DFT results

| compound | symmetry | system | method | Fermi-level renormalisation factor Z from single-shot GW on r²SCAN | G0W0 band narrowing at the Fermi level (r2SCAN starting point) [%] | width of the occupied bands in r²SCAN-based single-shot GW [eV] |
|---|---|---|---|---|---|---|
| K$_{2}$SnNb$_{3}$O$_{8}$F | No. 8 | start: r²SCAN | G₀W₀@r2SCAN | 0.60 | 8 | 0.69 |
| Mg4Ti5N9 | C2/m | start: r²SCAN | G₀W₀@r2SCAN | 0.64 | -3 | 7.71 |
| LiIn$_{2}$S$_{4}$ (lithium indium sulfide) | No. 227 | start: r²SCAN | G₀W₀@r2SCAN | 0.58 | 1 | 5.65 |
| K2MgGa3F12 | Pn-3m | start: r²SCAN | G₀W₀@r2SCAN | 0.57 | -4 | 1.44 |
| InSn4Sb7 | P3m1 | start: r²SCAN | G₀W₀@r2SCAN | 0.75 | -1 | 12.28 |
| Sc$_{3}$TaN$_{4}$ (scandium tantalum nitride) | No. 194 | start: r²SCAN | G₀W₀@r2SCAN | 0.70 | -22 | 8.07 |
| MgZr$_{2}$N$_{3}$ (magnesium zirconium nitride) | No. 71 | start: r²SCAN | G₀W₀@r2SCAN | 0.71 | -3 | 7.71 |
| MAX-phase V$_{2}$GeC | - | start: r²SCAN | G₀W₀@r2SCAN | 0.66 | 4 | 13.96 |
| CaYAlSi2 | Pnma | start: r²SCAN | G₀W₀@r2SCAN | 0.70 | 0.00 | 6.02 |
| AlB$_{2}$ (aluminum diboride) | No. 191 | start: r²SCAN | G₀W₀@r2SCAN | 0.78 | 0.00 | 16.55 |